Within r2SCAN+rVV10, ScPoAt (Pmmn) is found to have a mean Bader charge (Sc) of 1.66 e, a mean Bader charge (Po) of -1.07 e and a mean Bader charge (At) of -0.59 e.
Y2Co14Ga3 (R3m) was studied in DFT-r2SCAN, where its plasma frequency equals 3.17 eV, its rms Fermi velocity equals 2.70 ×10⁵ m/s, its resistivity times mean free path equals 19.4 ×10⁻¹⁶ Ω m², its lowest plasma frequency equals 2.95 eV, its highest plasma frequency equals 3.28 eV and its resistivity times mean free path along best axis equals 18.7 ×10⁻¹⁶ Ω m².